Simulation summary

We ran r²SCAN with semicore states on an O atom (bonded to 2 In, 1 Ga and 1 Zn at 1.91 to 2.29 Å) in melt-quenched amorphous InGaZnO$_{4}$ (quench rate 3 K/ps) (defect-free, quenched sample 5) (remark: such values missed their lab check; a learned potential made the glass) and found that its ¹⁷O quadrupolar coupling constant C_Q is -3.58 MHz.